Crystal & System & Theory & Remark & Result \\
\hline
dissociation of adsorbed MoHOCl$_3$ into adsorbed MoOCl$_3$ and H on Mo(110) & - & rev-vdW-DF2 & this method puts whole depositions too far uphill & reaction energy with each species adsorbed separately -0.55 eV \\
hydroxylated α-Al2O3(0001), with 15.3 bridging OH per nm² & band of the Hf-Cl stretch of Cl bonded to Hf (one mode per cell) at the reacting site after the step O-H* + O-HfCl3* → (O)2HfCl2* + HCl (earlier: HfCl4 binds at O-H and loses Cl as HCl), 1.4 nm² cell & PBEsol & not checked against measurements; the product may have lower forms; less sure, as it couples to atoms that were held; rough, from few k-points & IR band intensity per simulation cell (sum over both field directions parallel to the surface) 21 km/mol \\